PW6B95-D3(BJ)//ωB97X-D3(BJ) run on formation of Si3H8 from Si2H6 and SiH2 via gas-phase insertion finished: 298 K reaction enthalpy = -238.3 kJ mol⁻¹
r2SCAN+rVV10 run on Ru(0001) (clean surface), C atom (in C14H17Ru; bonded to 2 H and 2 C; one of 2 alike) of the adsorbed product of the step Ru(EtCp)2 → C14H17Ru* + H* (Ru(EtCp)2 dissociates at a C-H bond of an ethyl's CH3), coverage 0.99 per nm² (remark: the product may have lower forms) finished: smallest bond length d(C–H) = 1.09 Å, largest bond length d(C–H) = 1.10 Å, lower end of the C–C bond-length range = 1.50 Å, longest C–C bond length = 1.52 Å, Δz above the uppermost heavy atom of the adsorbate-free surface = 5.6 Å
r2SCAN run on polar orthorhombic (Pca21) HfO2 with In on 18.8% of the cation sites and compensating vacancies on 4.69% of the O sites, stress-free, one quasi-random Hf26In6O61 cell, uniform polarization reversal with the polar and spacer layers swapping roles (remark: not checked against measurements) finished: ferroelectric switching barrier = 49.0 meV per formula unit, ΔE(reversed − initial), same dopant site occupancy = 38.0 meV per formula unit, spontaneous polarisation along c, taken as half the switched charge = 41.1 μC/cm²
r2SCAN run on wurtzite AlN co-doped with Li (8.33% of cation sites) and P (8.33% of cation sites), stress-free, one quasi-random Al40Li4P4N48 cell finished: longitudinal acoustic velocity along c (open circuit) = 9.85 km s⁻¹
r2SCAN run on am-InGaZnO4, Zn atom (bonded to 5 O at 1.99 to 2.20 Å), defect-free, quenched sample 6 (remark: such values missed their lab check; a learned potential made the glass) finished: QCC C_Q for Zn-67 = 13.1 MHz, quadrupole asymmetry parameter η = 0.73
ωB97M-V//ωB97X-D3(BJ) run on gas-phase dissociation SiMe2(iBu)⁻ → SiMe2 + iBu⁻ (remark: not checked against measurements) finished: E_diss at 0 K = 3.41 eV
ωB97M-V//ωB97X-D3(BJ) run on gaseous SiF2(NHMe)⁺, cation of: difluoro(methylamido)silicon finished: spin degeneracy of the electronic ground state = 1
a collision-limit estimate on PBE0-D3(BJ) run on gas-phase reaction InCl3(OH2) → InCl3 + H2O (remark: not checked against measurements) finished: log10(k∞,max/s⁻¹) at 200 °C = 8.1, log10(k∞,max/s⁻¹) at 300 °C = 9.5, log10(k∞,max/s⁻¹) at 400 °C = 10.5
r2SCAN + spin-orbit coupling + Boltzmann transport with a constant relaxation time run on BaCu2As2 (I4/mmm), r2SCAN structure (remark: the same calculation in r2SCAN missed its lab check on Hall coefficients for a constant mean free path) finished: low-field ordinary Hall constant at 295 K for a field applied along the a direction (positive if hole-like) = 2.94 ×10⁻¹⁰ m³/C, normal Hall coefficient at 295 K in a weak magnetic field parallel to c (negative for n-type conduction) = 0.925 ×10⁻¹⁰ m³/C, low-field ordinary Hall constant at 295 K, averaged over field directions (positive if hole-like) = 2.27 ×10⁻¹⁰ m³/C
LDA on r2SCAN+rVV10 geometries run on unsupported (100) nanosheet comprising 2 cationic layers of orthorhombic Pca21-HfO2, polar axis c, with 2 × (O replaced by 2 F) on each face per 25 Å² cell (remark: not checked against measurements) finished: surface energy γ (mean of both faces, relative to the crystal and free HF and H2O at 0 K) = -1.15 J/m2, excess energy over the bulk monoclinic (P21/c) polymorph and free HF and H2O molecules at 0 K = -855.6 meV per cation, bulk energy of the parent phase with respect to monoclinic P21/c bulk = 48.6 meV per cation, magnitude of the vacuum-level offset between the two faces = 0.01 eV
transition-state theory on r2SCAN+rVV10 run on low-density SiO2 glass, one Cl2 molecule, at one cell's bottleneck, in a ring of 10 Si and 10 O atoms, centred 2.81 Å from the nearest atom of the undisturbed glass, closest contact Cl to O 2.98 Å (remark: not checked against measurements; the glass is a bond-switching model; may hold only below about 10^3 Pa; uncertain by an order of magnitude or more; a real film may be far more permeable) finished: log10 of that cell's dilute-gas permeability in mol/(m s Pa) at 25 °C = -13.1
r2SCAN-D4//PBE0-D3(BJ) run on the gas-phase reaction GeH3(NMe2) → GeH3 + NMe2 (remark: not checked against measurements) finished: bond dissociation enthalpy (BDE) at 298 K = 267.8 kJ mol⁻¹
a collision-limit estimate on r2SCAN-D4//PBE0-D3(BJ) run on gas-phase reaction GeMe3(iPr) → GeMe3 + iPr (remark: not checked against measurements) finished: log10(k∞,max/s⁻¹) at 200 °C = -10.6, log10(k∞,max/s⁻¹) at 300 °C = -5.3, log10(k∞,max/s⁻¹) at 400 °C = -1.6
rev-vdW-DF2 run on reaction Ta(N(CH3)2)2(NH3)* → Ta(HN(CH3)2)(N(CH3)2)(NH2)* on N-terminated ε-TaN(10-11) (remark: this method puts whole depositions too far uphill) finished: ΔE_rxn (species adsorbed separately) = -0.07 eV
r2SCAN+rVV10 run on amorphous Al2O3 bearing 7.2 OH per nm², with adsorbed BH3, coverage 0.90 per nm², intact (remark: one small patch, and a learned potential made the glass; the surface is metastable, as it has a lower form; a bond of the surface opens) finished: shortest bond from adsorbate B to surface O = 1.58 Å, largest-magnitude change in B-H bond length on adsorption (signed) = 0.045 Å
ωB97M-V/SMD//B3LYP-D4 with 12 explicit outer waters run on the aqueous equilibrium [MoO2F2(H2O)2] ⇌ [MoO2F2(OH)(H2O)]⁻ + H⁺ (remark: this method missed its lab check; the method's mean absolute error on like measurements is 1.6 log units) finished: acidity constant pK_a at 25 °C = 4.4, standard Gibbs free energy of reaction at 25 °C = 24.9 kJ mol⁻¹
ωB97M-V/SMD//B3LYP-D4 run on second transition state in the aqueous cleavage of the Si-Si bond of SiH(OSiH3)2-SiH3 (a cluster model of silicon's native oxide) by HF, 3 further explicit waters, etchant at 1 mol/L, associative path; at this point: Si-Si breaks finished: Wiberg bond index (WBI) for the Si-Si bond to the departing group = 0.41, IAO partial charge of the central Si = 1.56 e, IAO charge q(Si) of the leaving atom = -0.14 e
LDA run on t-phase (P42/nmc) ZrO2 with Ge dopants on 12.5% of cation sites filling adjacent cation planes in turn, planes normal to c in the polar phase, stress-free, Zr28Ge4O64 cell (remark: not checked against measurements) finished: mean optical dielectric constant = 5.44
B2GP-PLYP-D3(BJ)//ωB97X-D3(BJ) run on the gas-phase dissociative ionization e⁻ + MoCl2(CO)2 → MoCl2(CO)⁺ + CO + 2 e⁻ (remark: not checked against measurements) finished: thermochemical threshold at 0 K = 10.04 eV
r2SCAN run on am-In2O3, In atom (neighbours O at 2.10, 2.18, 2.22 and 2.32 Å; H at 1.78 Å; nearest metal In at 3.27 Å; 1.77 Å from the defect) at an O vacancy holding one H (charge +1; as H on metal; the missing O was bonded to 4 In; nearest metals In at 1.8 Å, In at 2.6 Å, In at 2.6 Å, In at 3.6 Å and In at 3.6 Å) (remark: such values missed their lab check, which had only other elements; a learned potential made the glass; includes a lasting rearrangement of the glass) finished: indium-115 quadrupolar coupling C_Q = -317 MHz, quadrupole asymmetry parameter η = 0.22
r2SCAN run on ScAl7N8 (Cm), Co(Al) center, an ordered alloy, on the 2a site with 4 N neighbours at a mean 1.91 Å finished: Q_Bader(Co), q = +1 = 1.44 e, Q_Bader(Co), q = 0 = 1.32 e, Q_Bader(Co), q = -1 = 1.07 e, Q_Bader(Co), q = -2 = 0.63 e
PBEsol on rescaled r2SCAN geometries run on Ir (Fm-3m), isolated 1.16 nm thick (100) slab, 6 atomic layers, with 6.7 O atoms/nm² adsorbed in an ordered layer on the top face (remark: this method missed its lab check on elements' work functions) finished: mean work function φ (upper and lower surfaces) = 5.95 eV
PBEsol run on 6-atom Ir cluster on β-Si3N4(10-10) with 4.5 NH2 and 4.5 NH per nm², lowest form found, unreacted with the surface (remark: the same calculation in r2SCAN+rVV10 missed its lab check; an atom lies within the surface; may include a change of the surface itself; rests on an intact structure that is metastable against reacting with the surface) finished: −E_form per atom of the adsorbed cluster, relative to isolated adatoms (positive = stable) = 2.15 eV, ΔE for detaching one adatom to infinite separation on the surface = 3.29 eV
r2SCAN+rVV10 run on CH2F2 on the hydroxylated (-111) facet of monoclinic-phase ZrO2 bearing 4.5 bridging OH nm⁻², coverage 0.75 per nm², intact finished: adsorption-induced deformation energy of the surface = 0.04 eV, distortion energy of the adsorbate, E_dist,ads = 0.02 eV, adsorbate-surface interaction energy E_int at the adsorbed geometry = -0.73 eV, adsorption energy contribution from nonlocal vdW correlation = -0.22 eV, ΔE_ZPE on adsorption = 0.04 eV, highest-frequency harmonic mode of the adsorbate = 3182 cm⁻¹